Task: estimate the HSE06 result for La₂Zr₂O₅Se₂ (I4/mmm).
Answer: theoretical direct gap Eg^dir 2.76 eV, bandgap calculated with spin–orbit coupling (SOC) 2.59 eV and theoretical spin-orbit-corrected direct band-gap energy 2.59 eV